Calculated properties

Formula; Symmetry; System; Method; Result
Cd3Se2Te; P3m1; -; r²SCAN; hole mass (harmonic mean over directions) 0.230 m_e
orthorhombic MgPb3Se2Te2; Cmmm; -; optB88-vdW; hole mass (harmonic mean over directions) 0.123 m_e
monoclinic Sr2MgI6; C2/m; -; r2SCAN+D3(BJ); "lattice constant a 16.09 Å; lattice constant b 4.522 Å; lattice constant c 10.71 Å; density 4.192 g/cm³; mean distance to the nearest neighbour 3.090 Å; β of the conventional cell 102.3 °"
cubic Ir7Hg; Fm-3m; (111)-plane biaxial strain: -1.5%; GGA-PBEsol; volume 14 Å³/atom
CdGePAs; Pc; -; r²SCAN; mean electron effective mass 0.06 m_e
LaTaN2O; P4mm; -; HSE; formation energy -2.0 eV/atom
cubic Sr2ZrTaO6; Fm-3m; -1.5% uniaxial deformation along [110], cell otherwise fixed; OFR2; calculated band gap 0.0 eV
cubic VMn3; Pm-3m; -; GGA-PBEsol; "density of states within about 0.2 eV of the Fermi level 1.494 states/eV per atom; mean Fermi velocity 3.608 10⁵ m/s"